diffusion of the pair of substitutional B and a vacancy on Si sites along the (011) twin boundary in MnP-type NiSi by GGA-PBEsol (remark: not checked against measurements) → defect segregation energy, E_seg, from the NiSi bulk to the boundary (negative for attraction) -0.49 eV